Simulation summary

crystal	space group	method	remark	energy of formation [eV per atom]
tetragonal Au2 Ba1 Ga2	#139	r2SCAN+SOC	-	-0.63
NbPt	P4/mmm	MACE-MPA-0 (machine-learned potential)	-	-0.65
InScGe2O7	C2	DFT (PBEsol)	-	-2.14
rhombohedral Hg7 Se2 Te5	#160	rVV10	doubtful: it includes the strain energy of another functional's geometry	-0.05
Sc2Co3Ga	R-3m	optB88-vdW	doubtful: it includes the strain energy of another functional's geometry	-0.46
monoclinic Cd2 Pb2 S1 Se1 Te2	#6	hybrid DFT (HSE06)	-	-0.49
In3GaTe4I4	P1	optPBE-vdW	-	-0.55
trigonal Mo2 Si1	#164	DFT (r2SCAN)	-	-0.02
tetragonal Ge4 Hf1 Ni2 Ti1	#99	DFT (LDA)	doubtful: it includes the strain energy of another functional's geometry	-0.56
LiTiRhPb	F-43m	DFT (r2SCAN)	-	-0.49
orthorhombic C4 La1 Y1	#65	hybrid DFT (HSE06)	-	-0.23
rhombohedral Al1 Ga3 N3 P1	#160	optB88-vdW	doubtful: it includes the strain energy of another functional's geometry	-0.57
monoclinic As1 Cl1 Se1	#11	MACE-MPA-0+D3(BJ) (machine-learned potential)	-	-0.46
orthorhombic Ir1 Ru5 V2	#38	DFT (PBEsol)	-	-0.19
trigonal Au4 Ba1 Sr7	#156	SevenNet-l3i5 (machine-learned potential)	-	-0.59
rhombohedral Al1 Bi2 Ga1	#160	SCAN	doubtful: it includes the strain energy of another functional's geometry	0.01